HSE06@PBE gives ordered W0.25Mo0.75O2 [#187] (uniaxial strain ∥ [1-100]: +2%) a theoretical smallest direct gap of 1.913 eV.
PBE gives ordered Na0.4Li0.6F [#139] an electron effective mass of 0.75 electron masses.
PBE predicts that PtCo [#221] has a density of states within about 0.2 eV of the Fermi level of 1.630 states/eV per atom, a mean Fermi velocity of 2.445 10⁵ m/s, a spin polarisation near the Fermi level of -86.55 % and a largest spin moment on one atom of 1.956 μB. As measured, PtCo (CuAuI type, P4/mmm) has an ordered moment of 1.6 μB (for Co, ordered).
LDA gives ordered SnS0.5Se0.25Te0.25 [#6] a volume of 26.1 Å³ per atom.
PBEsol predicts that SrCa2P2O8 [#166] (uniaxial strain ∥ [0001]: +2.4%) (remark: doubtful) has a hole mass (harmonic mean over directions) of 1.924 m_e.
r²SCAN gives SnHfSr2O6 [#123] (remark: doubtful: it includes the strain energy of another functional's geometry) a formation energy of -3.11 eV per atom.
MACE-MPA-0 (machine-learned potential) predicts that NbScCa2O6 [#25] has a lowest optical phonon at the zone centre (negative if imaginary) of 57.23 cm⁻¹.
r²SCAN predicts that ordered CuIn0.5Ga0.5O2 [#164] (remark: doubtful) has a hole mass (harmonic mean over directions) of 3.140 m_e.